{"formula": "Ir2Cu2S3O3", "sg": "Cm, no. 8", "xc": "optPBE-vdW", "remark": "doubtful: it includes the strain energy of another functional's geometry", "alloy formation enthalpy from the C2/m parent compounds IrCuO3 and IrCuS3 [meV atom⁻¹]": 75.77}